crystal & symmetry & case & theory & result \\
\hline
orthorhombic ordered In0.5Ga0.5Te & I222, no. 23 & - & MACE-MPA-0 (machine-learned potential) & formation energy -0.3 eV per atom \\
trigonal ordered Mg2Ge0.5Si0.5O4 & P3m1, no. 156 & - & HSE06@PBE & computed band gap 5.6 eV \\
rhombohedral ordered Ge0.75Si0.25 & R3m, no. 160 & +1.2% biaxial strain in the (11-20) plane & Tersoff (force field) & energy relative to the unstrained cell 3.551 meV/atom; mean in-plane stress, positive in tension 2.109 GPa \\
TaReS2Se2 & R3m & - & LDA & density of states within about 0.2 eV of the Fermi level 0.597 states/eV per atom \\